gold(001) slab (Fm-3m, no. 225), 12.4 Å thick film; revPBE+D3(BJ); electron work function: 5.0 eV [observed: work function = 5.47 eV (fcc, single crystal, (001) face)]
C40 niobium disilicide(0001) slab (P6_222, no. 180), 10.9 Å thick film; PBEsol; mean nearest-neighbor separation: 2.573 Å; film thickness (nucleus to nucleus): 8.830 Å; shortest interatomic contact: 2.545 Å
Ga5AlN6 (P31m), (10-10) surface, 9.5 Å film; PBEsol; ionization energy: 6.0 eV
titania-B(001) slab, 12.7 Å thick film; PBE; surface energy: 0.4 J m⁻² [observed: TiO2 (rutile, P42/mnm): mean surface energy = 2.2 J/m² (surface enthalpy)]